Calculated properties

Compound, Space group, System, Functional, Ionization potential (IP) [eV]
Hf2TiO6, P4_2/mnm, "(001)-oriented surface, 9.4 Å thick layer", r²SCAN+D3(BJ), 5.5